Calculated properties

Within DFT (PBE), L-SbOF (Pnma) is found to have a formation energy of -1.77 eV per atom.
Within r²SCANh, Ba2CaPoO6 (C2/m) is found to have a formation energy of -2.38 eV per atom.
monoclinic NiCoF₆ (P2₁/c) was studied in r²SCAN+U, where its formation energy equals -1.96 eV per atom.
β-Cu2HgI4 (I-42m) was studied in HSEsol, where its formation energy equals -0.38 eV per atom.
Within r2SCAN meta-GGA, monoclinic CsLi₃(N₃)₄ (C2) is found to have a formation energy of -0.12 eV per atom.
Within r2SCAN meta-GGA, tetragonal SrCoRhSi₂ (I4̄m2) is found to have a formation energy of -0.70 eV per atom.
orthorhombic Mn₃Sb₂As (Cmcm) was studied in r2SCAN meta-GGA, where its formation energy equals -0.30 eV per atom.
Within DFT (PBE), KMn2Cl6 (P-31m) is found to have a formation energy of -1.28 eV per atom.
Within r2SCAN meta-GGA, tetragonal CsIr₄B₄ (P4₂/n) is found to have a formation energy of -0.07 eV per atom.
Within r²SCAN+rVV10, CrNb3S6 (P6322) is found to have a formation energy of -1.34 eV per atom.
Within r²SCAN+U, orthorhombic Co₃Cr₂F₁₅ (Pnma) is found to have a formation energy of -2.49 eV per atom.
monoclinic CdMnO₂ (C2/m) was studied in r²SCAN+U, where its formation energy equals -1.62 eV per atom.
Within r2SCAN meta-GGA, Ni3Pd (R-3m) is found to have a formation energy of 0.05 eV per atom.
Within DFT (PBE), cubic LiReO₄ (P4̄3m) is found to have a formation energy of -1.87 eV per atom. In the lab, LiReO4 (phase not stated) shows a formation enthalpy of -1060.4 kJ/mol, or -1.8317 eV/atom (298.15 K).
monoclinic Cu₂MgO₄ (P2/c) was studied in DFT-LDA, where its formation energy equals -1.29 eV per atom.
Within r2SCAN meta-GGA, tetragonal CaCr₄Al₈ (I4/mmm) is found to have a formation energy of -0.25 eV per atom.
Within r²SCAN+U, Sr3Bi2Fe2O9 (I4/mmm) is found to have a formation energy of -2.10 eV per atom.
Within r²SCANh, BaCa4S5 (C2/m) is found to have a formation energy of -2.44 eV per atom.
tetragonal Tl₂BaF₄ (I4/mmm) was studied in DFT (PBE), where its formation energy equals -2.66 eV per atom.
Ca3PbN (Pm-3m) was studied in r2SCAN meta-GGA, where its formation energy equals -0.93 eV per atom.
La2Fe2O3Te2 (I4/mmm) was studied in r2SCAN meta-GGA, where its formation energy equals -2.10 eV per atom.
Within DFT (PBE), Mg5Be2B12 (P2/m) is found to have a formation energy of -0.12 eV per atom.
tetragonal Co₃B (I4̄) was studied in r2SCAN meta-GGA, where its formation energy equals -0.10 eV per atom.
hexagonal V₂N was studied in r2SCAN meta-GGA, where its formation energy equals -1.09 eV per atom. When it is measured, the formation enthalpy is -0.9138 eV/atom (298 K).
Within r²SCAN+rVV10, rhombohedral Lu₂CSe (R3̄m) is found to have a formation energy of -1.44 eV per atom.
Within DFT (PBEsol), cubic ScTi₂H₄ (Fd3̄m) is found to have a formation energy of -0.52 eV per atom.
Within r2SCAN meta-GGA, BaAl2 (P4/nmm) is found to have a formation energy of -0.29 eV per atom.
Within r²SCAN+rVV10, EuZn2P2 (P-3m1) is found to have a formation energy of -0.87 eV per atom.
monoclinic Pd(BF₄)F (P2₁) was studied in r2SCAN meta-GGA, where its formation energy equals -2.31 eV per atom.
tetragonal CsBaSb (P4/nmm) was studied in r2SCAN meta-GGA, where its formation energy equals -0.98 eV per atom.
Within r²SCAN+U, monoclinic Li₂CrO₃ (C2/m) is found to have a formation energy of -2.23 eV per atom.
monoclinic NaBr₃ (C2/m) was studied in r2SCAN meta-GGA, where its formation energy equals -0.88 eV per atom.